Relaxed structures from a DFT study of P on In's site near the interface of Al2O3 on In-terminated InP(001)

They can include metastable forms and reference structures, such as a clean host or a free molecule. Learned potentials proposed many of the starting structures, and made any amorphous part.

A periodic cell (Al116H4In111O196P97, charge -1, net moment 1 μB), relaxed in HSE06:
524
Lattice="11.8136 11.8136 0 -11.8136 11.8136 0 0.3338 0.4991 31.6408" pbc="T T T"
In -5.391 5.709 0.016
In -5.391 17.525 0.019
O -3.951 10.812 0.107
O 7.853 10.806 0.11
In -11.309 11.941 0.079
In 0.501 11.938 0.086
In -2.844 3.056 0.154
In 2.742 3.325 0.243
In -0.333 6.313 0.178
In -2.843 14.876 0.162
In 2.737 15.13 0.247
In -0.335 18.122 0.179
In -5.747 11.836 0.441
In 6.056 11.83 0.444
In -2.904 9.216 0.912
In 8.906 9.214 0.912
In -8.888 9.088 0.983
In 2.926 9.09 0.986
P 4.512 4.747 1.574
P 4.508 16.555 1.571
P -1.532 4.641 1.694
P -4.406 13.582 1.709
P 7.406 13.576 1.706
P -1.536 16.462 1.708
P 1.531 1.711 1.819
P -4.507 7.471 1.777
P 7.305 7.475 1.787
P 1.528 13.522 1.831
P 1.353 19.23 1.847
P 1.352 7.423 1.853
P -1.188 10.764 1.869
P 10.625 10.76 1.865
P -7.277 10.626 2.042
P 4.525 10.633 2.061
In 0.004 3.198 3.193
In 3.053 6.077 3.23
In -2.86 12.11 3.219
In 8.96 12.113 3.213
In -0.007 15.004 3.202
In -5.922 15.076 3.164
In 5.883 15.065 3.155
In 3.05 17.884 3.229
In -2.975 6.072 3.255
In 0.031 9.108 3.336
In -2.977 17.897 3.275
In 0.034 20.917 3.326
In -5.845 8.984 3.372
In 5.962 8.987 3.378
In -8.85 12.143 3.383
In 2.935 12.132 3.415
P -4.444 4.623 4.738
P 1.539 4.624 4.696
P -1.465 7.559 4.706
P -4.323 10.56 4.685
P 7.49 10.568 4.693
P -7.289 13.582 4.741
P 1.531 16.434 4.694
P -1.459 19.389 4.727
P -1.45 1.771 4.75
P -7.4 7.578 4.785
P 4.406 7.59 4.796
P -10.271 10.558 4.791
P 1.493 10.574 4.843
P -1.468 13.59 4.762
P 4.513 13.585 4.755
P -4.437 16.442 4.759
In 0.029 0.252 6.198
In -2.935 3.199 6.232
In 3.012 3.19 6.218
In -5.882 6.108 6.23
In 0.065 6.13 6.172
In 5.937 6.125 6.236
In -2.899 9.071 6.201
In 8.919 9.086 6.209
In -5.806 12.042 6.191
In 5.985 12.039 6.179
In 2.975 14.994 6.236
In 0.059 17.926 6.189
In -8.818 9.098 6.274
In 2.981 9.106 6.283
In -0.028 12.096 6.269
In -2.927 15.019 6.276
P 1.527 1.709 7.681
P -1.421 4.67 7.675
P 4.473 4.655 7.714
P -4.396 7.602 7.668
P 1.483 7.623 7.709
P 7.425 7.626 7.683
P -7.311 10.58 7.682
P -1.525 10.57 7.734
P 4.5 10.59 7.693
P 10.386 10.571 7.682
P -4.354 13.47 7.725
P 1.497 13.544 7.721
P 7.428 13.511 7.702
P -1.401 16.478 7.707
P 4.454 16.463 7.706
P 1.508 19.414 7.695
P -3.529 11.386 8.532
In -2.9 6.152 9.14
In -8.799 12.046 9.149
In -2.893 17.961 9.149
In 0.049 3.186 9.153
In 2.993 6.147 9.159
In -5.856 9.083 9.158
In 0.021 9.128 9.197
In 5.955 9.096 9.169
In 8.915 12.038 9.168
In 2.985 12.051 9.159
In -5.814 15.004 9.17
In 5.946 14.997 9.169
In 2.98 17.936 9.173
In 0.038 20.904 9.162
In -0.032 14.937 9.27
P -4.314 10.562 10.548
P -1.568 13.376 10.504
P -1.413 1.701 10.641
P -4.372 4.677 10.622
P 1.511 4.679 10.635
P -1.422 7.599 10.649
P 4.487 7.599 10.642
P -10.3 10.58 10.626
P 7.439 10.564 10.646
P -7.325 13.536 10.62
P 4.462 13.534 10.641
P -4.342 16.487 10.646
P 1.495 16.491 10.643
P 4.48 19.394 10.631
P 1.493 10.608 10.655
P -1.418 19.426 10.651
In -5.75 12.108 12.038
In -2.77 14.974 12.021
In -2.882 3.212 12.084
In 3.002 3.203 12.076
In 0.052 6.139 12.144
In 5.998 6.139 12.124
In -5.824 6.154 12.129
In -2.869 9.109 12.102
In 2.958 9.075 12.052
In 8.91 9.075 12.113
In 11.865 12.039 12.143
In 5.974 12.078 12.092
In -0.021 12.16 12.077
In 2.981 15.033 12.096
In 2.987 20.881 12.052
In 0.059 17.961 12.155
P -7.297 10.566 13.416
P 4.46 10.547 13.471
P -4.318 13.607 13.538
P 1.514 1.773 13.578
P -1.415 4.644 13.622
P 4.488 4.653 13.57
P -4.307 7.603 13.616
P 1.518 7.64 13.618
P 7.491 7.588 13.639
P -1.437 10.583 13.593
P 10.353 10.554 13.608
P 1.503 13.596 13.588
P 7.458 13.577 13.558
P -1.412 16.47 13.623
P 4.494 16.472 13.578
P 1.532 19.468 13.623
In -5.821 9.178 14.937
In -8.746 12.053 14.876
In 3.025 12.063 14.9
In 3.004 6.113 15.029
In 5.98 9.168 14.953
In -2.904 12.105 15.032
In 8.907 12.1 15.047
In -5.852 14.986 15.041
In 3.01 17.934 15.035
In -2.858 6.087 15.15
In -0.047 9.054 15.092
In 0.034 15.023 15.149
In 5.945 14.991 15.062
In -0.035 20.857 15.108
In 0.033 3.191 15.151
In -2.852 17.892 15.155
P 4.602 7.582 16.43
P 1.407 10.747 16.376
P -7.162 13.289 16.436
P 4.642 13.283 16.445
P 4.614 19.409 16.422
P 1.428 22.569 16.357
P -4.54 10.773 16.453
P 7.268 10.768 16.457
P 1.564 4.693 16.581
P -1.419 13.473 16.623
P 10.397 13.464 16.628
P -4.385 16.394 16.623
P 7.431 16.395 16.625
P 1.571 16.514 16.587
P -1.317 7.46 16.716
P -1.315 19.273 16.725
In 2.953 9.108 17.433
In 2.961 20.926 17.433
In -3.011 9.113 17.518
In 8.802 9.111 17.52
In -8.771 14.739 17.642
In 3.04 14.741 17.648
In -5.501 6.432 17.952
In 6.312 6.428 17.952
In -2.992 14.787 18.141
In 8.823 14.786 18.143
In 0.313 0.447 18.151
In 0.296 12.27 18.154
In 0.466 6.159 18.442
O 1.485 7.94 18.362
In -5.775 12.154 18.445
In 6.034 12.157 18.45
In 0.477 17.974 18.447
O 1.49 19.76 18.359
O -4.524 8.101 18.588
O 7.285 8.101 18.587
O 1.494 2.031 18.77
O 1.493 13.844 18.774
O -4.06 13.21 19.141
O 7.753 13.21 19.142
O -7.405 15.116 19.156
O 4.409 15.116 19.16
H -2.227 4.021 19.284
O -9.126 10.123 19.301
O 2.689 10.116 19.303
O -3.194 10.215 19.344
O 8.619 10.214 19.345
H -2.238 15.838 19.287
O 3.339 5.968 19.676
Al 1.31 8.988 19.746
O 3.338 17.781 19.678
Al 1.313 20.805 19.745
O -6.183 10.242 19.808
O 5.631 10.244 19.809
O -7.501 12.478 19.753
O 4.309 12.477 19.758
O 0.659 4.587 19.899
Al -4.683 9.281 19.909
Al 7.128 9.281 19.909
O 0.661 16.4 19.903
Al 4.56 4.805 20
O -0.389 9.343 20.012
Al 4.56 16.619 20.002
O -5.781 17.626 19.954
O 6.031 17.628 19.953
O -0.387 21.157 20.011
O -0.314 11.789 20.071
O 11.5 11.789 20.066
Al 1.093 2.912 20.231
Al 1.093 14.725 20.234
Al -1.73 10.639 20.318
Al 10.084 10.639 20.317
Al -7.843 10.829 20.319
Al 3.969 10.827 20.32
O -0.124 6.931 20.618
O -0.119 18.746 20.62
Al -7.463 14.03 20.74
Al 4.349 14.03 20.743
O -0.428 2.455 21.01
Al -3.883 13.222 20.952
Al 7.931 13.222 20.953
O -0.429 14.268 21.011
Al 3.041 6.782 21.148
O 2.237 8.308 21.103
O -5.594 13.982 21.123
O 6.219 13.981 21.125
O 2.241 20.124 21.101
O 2.562 2.917 21.225
O 2.562 14.73 21.229
Al 3.042 18.596 21.15
O -2.319 12.249 21.33
O 9.496 12.248 21.327
Al 0.393 5.482 21.386
O -4.689 8.213 21.374
O 7.125 8.213 21.374
Al 0.394 17.295 21.388
Al -5.654 6.696 21.526
Al 6.16 6.696 21.526
Al -0.872 8.324 21.497
Al -0.87 20.138 21.497
O -2.277 9.523 21.594
O -7.099 15.811 21.587
O 4.716 15.812 21.589
O -2.275 21.336 21.594
O -3.313 14.859 21.696
O 8.501 14.858 21.695
Al -0.472 12.592 21.781
Al 11.343 12.591 21.777
O -8.661 10.635 21.981
O 3.151 10.634 21.983
Al -1.588 3.238 22.135
O 2.058 5.626 22.131
O 4.499 6.885 22.135
O -4.542 11.951 22.14
O 7.274 11.951 22.14
Al -1.589 15.052 22.135
Al -5.154 15.472 22.122
Al 6.659 15.471 22.123
O 2.059 17.44 22.134
O 4.5 18.698 22.136
O -7.571 12.968 22.339
O 4.243 12.968 22.343
O -0.937 4.874 22.398
O -0.937 16.687 22.399
O -10.609 12.702 22.544
O 1.204 12.702 22.546
O -4.935 17.238 22.545
O 6.879 17.238 22.545
Al 3.02 4.058 22.588
O -1.985 7.372 22.632
Al 2.128 9.24 22.623
Al 3.02 15.872 22.59
O -1.984 19.186 22.631
Al 2.13 21.055 22.622
Al -3.377 8.551 22.671
O 0.31 9.032 22.685
Al -3.377 20.365 22.67
O 0.312 20.846 22.684
Al -5.896 12.873 22.808
Al 5.918 12.872 22.809
Al -2.895 11.508 23.003
Al 8.92 11.507 23.002
Al -8.994 12.121 22.99
Al 2.819 12.12 22.992
O -0.999 11.444 23.191
O 10.816 11.444 23.188
O -0.884 2.294 23.458
O -0.884 14.106 23.458
Al -1.618 6.007 23.649
O -5.354 14.473 23.568
O 6.461 14.472 23.569
Al -1.618 17.821 23.649
O 1.568 3.704 23.766
O 2.853 8.086 23.781
O -3.309 9.967 23.846
O 8.505 9.967 23.845
O 1.568 15.518 23.767
O 2.854 19.9 23.78
O 4.101 4.733 23.87
O 4.101 16.546 23.872
Al 0.979 2.021 23.951
Al 3.779 6.545 23.97
O -4.247 7.695 24.019
O 7.567 7.695 24.018
Al -0.078 10.206 23.972
Al 0.98 13.834 23.952
Al 3.779 18.359 23.972
Al -0.077 22.02 23.971
Al -4.639 6.006 24.243
O 1.751 10.312 24.229
O -3.032 12.907 24.159
O 8.784 12.906 24.159
Al -4.639 17.819 24.243
O 1.752 22.126 24.228
O -2.938 5.187 24.45
O -9.069 13.021 24.541
O 2.743 13.02 24.543
O -2.938 17.001 24.45
O -0.147 6.34 24.6
O -5.71 12.236 24.584
O 6.105 12.234 24.585
O -0.147 18.154 24.6
Al -4.534 13.537 24.793
Al 7.281 13.535 24.793
Al 1.134 5.086 24.865
O 5.271 6.834 24.862
Al 1.133 16.9 24.866
O 5.271 18.648 24.862
Al -1.583 13.456 25.114
Al 10.231 13.456 25.114
Al 2.362 8.952 25.244
Al 2.362 20.767 25.242
Al -3.677 8.952 25.283
Al 8.136 8.952 25.282
O 0.203 1.417 25.415
O 2.567 5.937 25.382
O -0.854 9.56 25.412
O 0.202 13.233 25.417
Al -6.832 16.364 25.39
Al 4.982 16.361 25.391
O -5.09 16.567 25.414
O 6.723 16.567 25.414
O 2.566 17.752 25.382
O -0.854 21.374 25.411
O -5.49 9.566 25.589
O 6.323 9.566 25.589
O -2.408 7.586 25.756
O -2.408 19.399 25.756
Al -3.359 4.129 25.907
Al -0.492 7.756 25.874
Al -3.359 15.943 25.908
Al -0.492 19.57 25.873
O -1.658 3.322 25.99
O -1.658 15.136 25.99
Al -6.441 8.161 26.052
Al 5.373 8.16 26.052
Al -5.77 11.244 26.062
Al 6.043 11.243 26.064
Al -8.167 13.204 26.061
Al 3.645 13.203 26.062
O -7.256 14.776 26.132
O 4.558 14.774 26.133
O -4.037 14.305 26.235
O 7.777 14.304 26.235
O 1.206 8.305 26.376
O 3.692 8.741 26.358
O 1.206 20.119 26.375
O 3.692 20.556 26.356
O 0.995 4.278 26.451
O -2.125 12.282 26.504
O 9.688 12.282 26.505
O 0.995 16.092 26.453
O -7.279 11.82 26.744
O 4.534 11.819 26.745
O -3.256 9.723 26.886
O 8.557 9.724 26.885
Al -1.579 10.519 26.883
Al 10.234 10.518 26.882
Al 0.712 0.974 27
O 4.458 5.322 27.011
Al 0.711 12.789 27.002
O 4.458 17.134 27.01
Al 2.577 5.083 27.14
Al 2.577 16.897 27.141
Al -0.44 3.591 27.248
O -0.755 6.537 27.207
Al -2.519 6.646 27.24
O -5.287 7.454 27.249
O 0.213 11.175 27.244
Al -0.441 15.405 27.249
O -0.755 18.351 27.207
Al -2.519 18.46 27.24
O 0.213 22.987 27.243
O 6.525 7.455 27.25
O -9.461 13.246 27.307
O 2.351 13.247 27.309
O -3.212 5.055 27.443
O -4.915 12.088 27.415
O 6.898 12.088 27.417
O -3.211 16.869 27.444
Al -3.429 13.109 27.599
Al 8.384 13.108 27.6
Al 2.565 8.083 27.744
Al 2.565 19.896 27.742
Al -7.043 15.458 27.891
Al 4.769 15.456 27.892
O -0.309 1.995 28.048
O 1.895 6.423 28.107
O -0.309 13.81 28.051
O 1.895 18.238 28.107
Al -4.177 8.865 28.247
Al 7.636 8.866 28.247
Al 5.518 6.327 28.268
Al 5.519 18.139 28.265
O 3.032 3.79 28.362
O -1.026 9.429 28.419
O 3.032 15.605 28.364
O -1.026 21.242 28.419
O 4.123 7.547 28.537
Al -6.458 12.176 28.538
Al 5.354 12.175 28.539
O 4.124 19.359 28.533
Al 0.244 6.135 28.566
O -5.741 9.679 28.633
O 6.072 9.681 28.634
O -6.965 13.891 28.629
O 4.848 13.891 28.63
O -5.696 16.442 28.642
O 6.117 16.441 28.64
Al 0.244 17.949 28.566
O -2.998 7.479 28.66
O -2.998 19.294 28.659
O -0.163 4.43 28.825
O 1.974 9.527 28.848
Al 0.382 10.37 28.776
O -3.299 14.503 28.75
O 8.514 14.503 28.75
O -0.163 16.245 28.826
O 1.974 21.341 28.845
Al 0.383 22.182 28.773
Al -8.783 13.737 28.937
Al 3.029 13.737 28.94
Al -3.97 16.076 28.917
Al 7.842 16.076 28.915
O -2.63 12.147 29.055
O 9.181 12.147 29.059
O -8.152 11.946 29.331
O 3.66 11.946 29.332
Al -1.171 13.039 29.428
Al 10.644 13.037 29.425
Al -6.666 8.549 29.564
Al 5.148 8.551 29.566
Al -1.826 8.406 29.674
O -3.353 9.554 29.744
O 8.461 9.555 29.744
Al -1.826 20.22 29.674
O -0.357 7.114 29.819
O -0.356 18.928 29.819
O -5.739 7.08 29.94
O 6.076 7.083 29.943
O -0.042 11.711 29.907
O -0.041 23.523 29.904
Al -8.812 10.503 29.959
Al 3.001 10.503 29.962
Al -3.801 11.212 29.99
Al 8.009 11.212 29.992
O -5.396 12.036 30.027
O 6.413 12.035 30.03
O 1.707 2.146 30.139
O 1.705 13.959 30.143
Al 0.547 3.492 30.183
Al 0.545 15.306 30.185
O -3.733 4.827 30.628
O -3.731 16.643 30.63
O -0.935 2.494 30.724
O -7.671 9.368 30.703
O 4.146 9.372 30.707
O -0.937 14.311 30.727
H -7.571 14.861 30.85
H 4.238 14.845 30.858
O 1.264 4.733 31.205
O 1.261 16.543 31.21
O -1.468 8.444 31.427
O -9.715 10.836 31.421
O 2.099 10.837 31.424
O -1.474 20.252 31.428
